Simulation summary

crystal; space group; system; method; remark; magnetization M [μB/atom]
rhombohedral NiAg₂Mn₂O₆; R3; 2 GPa; AM05; -; 0.18
tetragonal FePt₆Ni; P4/mmm; under biaxial strain of +1.5% in the (001) plane; DFT (r2SCAN); -; 0.24
tetragonal MnPd₃Co₃Pt; P4mm; -; optB88-vdW; -; 1.24
trigonal Mn₂Co₃Sn; P3̄m1; -; DFT (LDA); -; 1.50
trigonal MgMnTeO₆; P312; -; DFT (LDA); not the ground state; 0.33
Fe4CoSb4; I4/m; -; DFT (LDA); -; 1.10
tetragonal CaMnSb₂; P4/nmm; -; PBEsol+SOC; -; 0.00
Pt2VTeSe5; Cm; -; DFT-PBEsol; -; 0.09
cubic PbMoF₆; Fm3̄m; -; OFR2; -; 0.25
cubic NbVCl₆; Fm3̄m; -; PBEsol+SOC; -; 0.25
orthorhombic MnPd₁₁; Immm; FM; mBEEF; -; 0.69
orthorhombic NpPt; Cmcm; -; DFT (LDA); -; 1.89
tetragonal Zr₂MnIr₂CoAl₂; P4̄m2; -; PBEsol+SOC; -; 0.00
orthorhombic VSi₂C₃; Cmc2₁; ordering with Cmc21 symmetry, 44% of pairs unlike; DFT (r2SCAN); -; 0.17
tetragonal Mn₂PtPdNi₂; P4/mmm; 2 GPa; hybrid DFT (HSE06); -; 1.75
tetragonal Mn₂FeCoC₄; I4̄; -; hybrid DFT (HSE06); -; 0.58